Computed values

Q: What does PET-OMat-S (machine-learned potential) give for double perovskite barium iron molybdate (+1.5% [111] uniaxial strain)?
A: The strain energy per atom is 1.627 meV per atom and the uniaxial tensile stress (negative in compression) is 2.510 GPa.

Q: What does PET-OMat-S (machine-learned potential) give for HgZnSe2 [R3m] (-2% biaxial strain in the (0001) plane) (remark: without LO-TO splitting)?
A: The highest-frequency Γ mode without LO–TO splitting is 197 cm^-1.